Crystal, Case, Functional, Remark, "Energy of the transition state relative to the neutral dangling bond alone, H2 in the gas and a hole at the valence edge of Si [eV]", "Energy of the final state relative to the neutral dangling bond alone, H2 in the gas and a hole at the valence edge of Si [eV]"
"near-interface Si dangling bond (back bonds: 2 Si, 1 O) in HfSiO4 on Si(001)", "0.7 Å into the Si from interface 1, the upper (001) face of Si against HfSiO4, total charge +1, reaction: Si-H + H on an anion → bare Si + H2", HISS, one path at one site in one model; the same calculation in HSE06 missed its lab check, -0.35, -0.46